Compound & Theory & Remark & Result \\
\hline
Nb(110) deposited on Li2O(111) & r2SCAN+rVV10 with HSE06 band edges & - & electron Schottky barrier 3.50 eV \\
tetragonal TiAl3(112)/monoclinic ScAl3N4(010) [wurtzite (11-20)] interface & r2SCAN+rVV10 & this method failed a lab check: work of separation & ideal work of separation (W_sep) 2.14 J/m² \\